Calculated properties

Formula  Case  Theory  Remark  ⁷¹Ga C_Q [MHz]
a-InGaZnO$_4$ (cooling rate 270 K/ps)  Ga atom (bonded to 4 O; 3.66 Å from the defect) at interstitial H (charge +1; as a hydroxyl; nearest metals Zn at 2.6 Å, In at 2.6 Å, In at 2.7 Å, Ga at 3.4 Å and Ga at 3.4 Å)  LAK on r²SCAN geometries  such values missed their lab check; a learned potential made the glass  18.3